Task: estimate the GW (G0W0@r2SCAN) result for tetragonal CaAl2Se4 (100) (I422, No. 97) (7.4 Å thin film).
Answer: theoretical min. direct gap 5.037 eV

Q: What does r2SCAN give for the Sn(Al) defect in tetragonal Pt2CuAl (P4/mmm, No. 123) (1 in every 8 substituted)?
A: The substitution energy is 1.73 eV.

Task: estimate the revTPSS result for monoclinic BeZn2Hg2Te5 (Pm, No. 6).
Answer: me* 0.06 m_0

Q: What does PBEsol+D3(BJ) give for orthorhombic BaAu2GeTe4 (010) (I222, No. 23) (4.0 Å thin film)?
A: The E_vac − E_CBM is 3.63 eV.